Simulation summary

- bare (0001) surface of α-Al2O3, surface Al atom (bonded to 3 O, and to C of the adsorbate; 0.5 Å above the adsorbate-free surface's top heavy atom; one of 2 alike) beside reacted InMe3 (split into CH3In (on O) and 2 × CH3 (on Al)), coverage 0.73 × 10¹⁴ cm⁻²: HSE06 ΔSCF on r2SCAN+rVV10 geometries (remark: its lab check passed, but had no case like this; its calibration, in a metal, may not carry over; other products may be lower) core-level Al 2p3/2 binding energy (from the vacuum level of the adsorbate-free surface, calibrated to one measured line) 77.67 eV